Computed values

With HSE06, we obtain for O vacancy with added H near the amorphous SiO2/amorphous InGaZnO4 interface (3.1 Å from interface 2 on the amorphous InGaZnO4 side) (remark: one site in one model; the glass itself may hold the carrier; the passivant doesn't stay bonded at the defect; an unsure charge correction; its depth differs with its charge; this method missed its lab check) a transition level above valence band of amorphous InGaZnO4 (+3/+1) of 2.28 eV. With LAK on r2SCAN geometries, we obtain for an O atom (bonded to 2 In and 1 Ga at 1.79 to 2.11 Å) in amorphous In-Ga-Zn oxide (In:Ga:Zn = 2:3:1) (defect-free, quenched sample 8) (remark: such values missed their lab check; a learned potential made the glass) a quadrupole coupling C_Q of ¹⁷O of 5.25 MHz. With LAK on r2SCAN geometries, we obtain for a Ga atom (with a share of the trapped electrons; neighbours O at 1.88, 1.91 and 2.00 Å; nearest metal Zn at 2.38 Å; 1.34 Å from the defect) at an O vacancy with one H 4.0 Å away (charge -1; as H on metal; the missing O was bonded to 2 Ga and 2 Zn; the metals nearest to the vacant site are Ga at 1.3 Å, Zn at 1.8 Å, Zn at 2.1 Å, Zn at 3.2 Å and Zn at 3.4 Å) in amorphous Ga-Zn oxide (Ga:Zn = 1:1) (remark: such values missed their lab check; a learned potential made the glass; metals trap two of the electrons) a quadrupole coupling C_Q of ⁷¹Ga of -27.4 MHz and a field-gradient asymmetry η of 0.53. Calculations on a Ga atom (bonded to 4 O; 3.11 Å from the defect) at interstitial H (charge -1; as a hydroxyl; nearest metals Zn at 2.3 Å, Zn at 2.4 Å, Ga at 2.6 Å, Zn at 2.8 Å and Ga at 3.1 Å) in amorphous In-Ga-Zn oxide (In:Ga:Zn = 1:2:1) with HSE06 on r2SCAN geometries (remark: such values missed their lab check; a learned potential made the glass; metals trap two of the electrons, and in HSE06 such forms are almost never as stable as charge +1; the sign means little, as η is near 1) yield a quadrupole coupling C_Q of ⁷¹Ga of 11.6 MHz. Calculations on the ligand transfer F* + AlCl(CH3)2 → Cl* + AlF(CH3)2, which hands Cl to a top Sc atom (originally bonded to 5 F; already with 1 Cl in place of as many F) on ScF3(100) at its fivefold site (1.62 nm² cell) with HSE06-D3(BJ)//r2SCAN+rVV10 (remark: not checked against measurements; other bonds change too) yield a reaction energy (from the most strongly bound state found to the separated products) of 2.57 eV. With transition-state theory on r2SCAN+rVV10, we obtain for the reaction O-H* + O-AlCl2* → (O)2AlCl* + HCl (later ligand exchange; following O-H* + AlCl3 → O-AlCl2* + HCl; the grafted Al is bonded to one O and two OH of the surface) on hydroxylated (0001) surface of α-Al2O3 with a bridging OH density of 15.3 nm⁻² (1.37 nm² surface cell) (remark: this method missed its lab check on barriers; the products lie above the transition state) a log10 of the rate constant of crossing the barrier in s⁻¹ (100 °C) of 6.7, a log10 of the rate constant of crossing the barrier in s⁻¹ (200 °C) of 7.9, a log10 of the rate constant of crossing the barrier in s⁻¹ (300 °C) of 8.7 and a log10 of the rate constant of crossing the barrier in s⁻¹ (400 °C) of 9.3. Calculations on bismuth interstitial in hydrogenated silicon nitride glass (SiN:H), 20 at.% hydrogen (q = +3, average of the lowest-energy sites of the cells) with r2SCAN (remark: the glass is a bond-switching model; the guest binds to a flaw of the glass in some cells) yield a Bader charge of Bi of 1.73 e and a net spin moment of 0.0 μB. With transition-state theory with Eckart tunneling on r2SCAN-D4//ωB97X-D3(BJ), we obtain for the gas-phase ligand exchange via proton transfer Ti(CH3)Cl3 + (CH3)2NNH2 → Ti(CH3N(CH3)NH)Cl3 + CH4 (remark: the same calculation in ωB97M-V missed its lab check on rates) a log10 of the rate constant in cm³ molecule⁻¹ s⁻¹ (100 °C, high-pressure limit) of -19.2, a log10 of the rate constant in cm³ molecule⁻¹ s⁻¹ (200 °C, high-pressure limit) of -18.6, a log10 of the rate constant in cm³ molecule⁻¹ s⁻¹ (300 °C, high-pressure limit) of -18.1 and a log10 of the rate constant in cm³ molecule⁻¹ s⁻¹ (400 °C, high-pressure limit) of -17.8. Calculations on O on Sb's site in zinc-blende GaSb (F-43m) (net spin 0 μB at charge +1 and 1 μB at charge 0) with HSE06 (remark: one charge is never the lowest (negative U); one vibration describes it poorly; such values missed their lab check) yield a Huang Rhys factor (charge +1, from the geometry of charge 0) of 36, an effective phonon energy (charge +1, along the +1/0 configuration coordinate) of 11 meV, a Huang Rhys factor (charge 0, from the geometry of charge +1) of 17, an effective phonon energy (charge 0, along the +1/0 configuration coordinate) of 10 meV and an emission width at 0 K (electron capture at charge +1) of 0.05 eV. With LC-ωPBE-D3(BJ)/SMD//B3LYP-D4, we obtain for Ti-O cleavage by aqueous acetic acid in a Ti(OH)3-OTi(OH)3 cluster representing TiO2 (3 added explicit waters, c(etchant) = 1 mol/L, via initial addition of the new group to the metal) (remark: this method missed its lab check; no saddle was found, so a constrained structure stands in for it; includes the metal's uptake of water; the metal may hold too few waters; forms with a further bridge, which can be much lower, were left out) a Gibbs energy of the third transition state relative to the separated reactants (Ti-O breaks, 25 °C) of 17.7 kJ/mol. Calculations on the V_Si–Cl complex in TaSi2 (P6222, No. 180) (5 Ta and 7 Si around the Cl atom, energy to form the vacancy counted, Cl2 gas as the Cl source, removed Si placed in a pure Si reservoir) with r2SCAN+rVV10 on rescaled r2SCAN geometries (remark: not checked against measurements) yield a solution energy (without zero-point energy) of 2.73 eV and a solution energy (with zero-point energy from r2SCAN) of 2.75 eV. With r2SCAN molecular dynamics, we obtain for one impact of a neutral 25 eV He atom on clean W(100) surface (perpendicular impact on a slab at 0 K, lateral offsets of 1.16 and 1.63 Å from two uppermost W atoms, depth positive below the highest host atom and negative above) (remark: one trajectory, not a mean) a distance from the projectile to its nearest atom (at 400 fs) of 1.61 Å. Calculations on an O atom (bonded to 4 Zn; 3.38 Å from the defect) at interstitial H (charge +1; as a hydroxyl; nearest metals Zn at 2.4 Å, Zn at 2.4 Å, Zn at 2.5 Å, Zn at 2.6 Å and Zn at 2.8 Å) in amorphous Ga-Zn oxide (Ga:Zn = 1:5) with HSE06 on r2SCAN geometries (remark: such values missed their lab check; a learned potential made the glass; includes a lasting rearrangement of the glass; the sign means little, as η is near 1) yield a quadrupole coupling C_Q of ¹⁷O of -1.20 MHz. Calculations on the mean spectrum of 8 random O atoms in amorphous In-Ga-Zn oxide (In:Ga:Zn = 3:2:1) (defect-free, quenched sample 2, 1 eV broadening, energy scale calibrated to ZnO's measured peak) with LAK with a full core hole on r2SCAN geometries (remark: not checked against measurements; a learned potential made the glass) yield a peak cross-section of the O K-edge absorption (1st of 2 peaks) of 0.90 Mb and a peak cross-section of the O K-edge absorption (2nd of 2 peaks) of 0.74 Mb. Calculations on an O atom (neighbours In at 2.03 Å (which has 5 O), In at 2.11 Å (5 O), In at 2.19 Å (4 O); 2.59 Å from the defect) at an O vacancy (charge +2; the missing O was bonded to 3 In; nearest metals In at 2.3 Å, In at 2.5 Å, In at 2.8 Å, In at 3.0 Å and In at 3.1 Å) in amorphous In-Ga-Zn oxide (In:Ga:Zn = 4:1:1) with r2SCAN with half a core hole (remark: such values missed their lab check; a learned potential made the glass) yield a shift of the onset of the O K-edge absorption (relative to the same atom without the defect) of -0.17 eV and a shift of the centroid of the O K-edge absorption (relative to the same atom without the defect) of -0.36 eV. Calculations on Al/Ru-terminated RuAl(110) with adsorbed PH2 with RPBE//rev-vdW-DF2 (remark: the same calculation in rev-vdW-DF2 missed its lab check) yield a formation energy (against PH3(g) and H2(g)) of -1.59 eV. With ωB97X-D3(BJ), we obtain for the RC of the gas-phase abstraction step O + Sb(N(CH3)2)3 → OH + Sb(CH3NCH2)(N(CH3)2)2 (triplet spin state) a C-H distance (bond that the reaction breaks) of 1.10 Å, a C-H Mayer bond order (bond that the reaction breaks) of 0.94, a O-H distance (bond that the reaction forms) of 2.26 Å and a O-H Mayer bond order (bond that the reaction forms) of 0.04. Calculations on the 13 O atoms (those within 4 Å of the defect) at an O vacancy (charge +2; the missing O was bonded to 1 In and 3 Zn; nearest metals Zn at 2.1 Å, Zn at 2.1 Å, In at 2.5 Å, Zn at 2.8 Å and In at 3.3 Å) in non-crystalline In-Zn oxide of metal composition In:Zn = 1:3 with r2SCAN (remark: not checked against measurements; a learned potential made the glass; without the cell's charged background, about 0.2 eV higher per unit of positive charge) yield a mean initial-state O 1s binding-energy shift (relative to the same atoms without the defect) of 0.15 eV. Calculations on an In atom (bonded to 5 O; 2.92 Å from the defect) at interstitial H (charge +1; as a hydroxyl; nearest metals Ga at 2.5 Å, In at 2.6 Å, In at 2.9 Å, In at 3.0 Å and In at 3.1 Å) in non-crystalline In-Ga oxide of metal composition In:Ga = 3:1 with r2SCAN (remark: not checked against measurements; a learned potential made the glass; without the cell's charged background, about 0.2 eV higher per unit of positive charge; with the core hole its sign may differ) yield an initial-state In 1s binding-energy shift (relative to its element's mean in the defect-free film) of -0.16 eV and an initial-state In 1s binding-energy shift (relative to the same atom without the defect) of 0.10 eV. With RPBE//r2SCAN+rVV10, we obtain for the etch step *Al + *NH + HCl(g) + H2O(g) → *Al-Cl + *NH-H + H2O(g) (HCl splitting its H-Cl bond over Al and NH, with H2O as the proton's relay) on slab of AlN(10-10) with one OH adsorbed at each top-layer Al site and one H at each top-layer N site (0.93 nm² surface cell) (remark: not checked against measurements; a higher saddle may lie on the way; a lower path may exist; the saddle covers only a later part of the step; the surface is metastable, as it has a lower form) an activation barrier (from the adsorbed state) of 2.71 eV and a transition-state energy (relative to the separated reactants) of 2.57 eV. Calculations on a Zn atom (bonded to 4 O; 2.71 Å from the defect) at interstitial H (charge -1; as a hydroxyl; nearest metals Zn at 2.4 Å, Zn at 2.4 Å, Zn at 2.7 Å, Zn at 2.9 Å and Ga at 3.3 Å) in non-crystalline Ga-Zn oxide of metal composition Ga:Zn = 1:2 with HSE06 on r2SCAN geometries (remark: such values missed their lab check; a learned potential made the glass; metals trap two of the electrons, and in HSE06 such forms are almost never as stable as charge +1; includes a lasting rearrangement of the glass) yield a quadrupole coupling C_Q of ⁶⁷Zn of 27.9 MHz. Calculations on Pca2₁ Hf0.5Zr0.5O2 with Ge on 6.25% and Ti on 6.25% of the cation sites (cell and ions relaxed to zero stress, single Hf14Zr14Ge2Ti2O64 SQS cell) with HSE06 on r2SCAN+rVV10 geometries (remark: not checked against measurements) yield a theoretical band gap (counting any defect levels) of 4.67 eV. Calculations on the recoil ejection of Si(NH2) from the surface of non-crystalline Si2N2O carrying NH2 (1.7 per nm²), OH (3.4 per nm²) and NH (3.4 per nm²) (kick along the outward surface normal applied to Si(NH2) as a unit, 2 Si-O and 1 Si-N surface bonds, Si 2.33 Å beneath the topmost atom, 1.18 nm² supercell, T = 0 K) with r2SCAN molecular dynamics (remark: not checked against measurements; a learned potential made the glass) yield an outward kinetic energy left to the Si(NH2) once it has escaped (estimated after a recoil of 21.56 eV) of 1.30 eV, an outward kinetic energy left to the Si(NH2) once it has escaped (estimated after a recoil of 22.85 eV) of 3.41 eV and an outward kinetic energy left to the Si(NH2) once it has escaped (estimated after a recoil of 25.55 eV) of 7.19 eV. With r2SCAN with half a core hole, we obtain for an O atom (neighbours Ga at 1.86 Å (which has 4 O), Zn at 1.89 Å (4 O), In at 2.15 Å (6 O)) in amorphous In-Ga-Zn-O (In:Ga:Zn = 2:1:3) (quenched structure 6, no defects, broadening of 1 eV, energy axis shifted so the ZnO peak matches experiment) (remark: not checked against measurements; a learned potential made the glass) a peak cross-section of the O K-edge absorption (1st of 2 peaks) of 1.17 Mb and a peak cross-section of the O K-edge absorption (2nd of 2 peaks) of 1.22 Mb.